Simulation summary

DFT-r2SCAN gives orthorhombic VRu3 (space group Pmm2) a states at the Fermi level of 0.89 per eV per atom.
r²SCAN+rVV10 predicts that rhombohedral Na5Ce3Te8 (space group R-3m) has a states at the Fermi level of 0.70 per eV per atom.
r²SCAN+U+rVV10 gives rhombohedral AgNiF2 (space group R-3m) a states at the Fermi level of 0.072 per eV per atom.
DFT-r2SCAN gives orthorhombic Rh5AgZn6 (space group Immm) a states at the Fermi level of 0.38 per eV per atom.
DFT-r2SCAN gives orthorhombic YScGa3 (space group Cmcm) a states at the Fermi level of 0.44 per eV per atom.
DFT-r2SCAN gives tetragonal Ru2In2Ga (space group P4/mbm) a states at the Fermi level of 0.43 per eV per atom.
r²SCAN+rVV10 predicts that monoclinic Y4PTe2S (space group P2/m) has a states at the Fermi level of 0.36 per eV per atom.
DFT-r2SCAN predicts that orthorhombic Sc2SiSb (space group Cmcm) has a states at the Fermi level of 0.30 per eV per atom.
DFT-r2SCAN gives Ti6ON5 (space group C2/m) a states at the Fermi level of 0.49 per eV per atom.
DFT-r2SCAN predicts that tetragonal TaRhPd6 (space group I4/mmm) has a states at the Fermi level of 0.72 per eV per atom.
DFT-r2SCAN gives hexagonal CaNi2Ga9 (space group P6/mmm) a states at the Fermi level of 0.36 per eV per atom.
r²SCAN+U predicts that tetragonal CrRhGeO6 (space group P42nm) has a states at the Fermi level of 0.076 per eV per atom.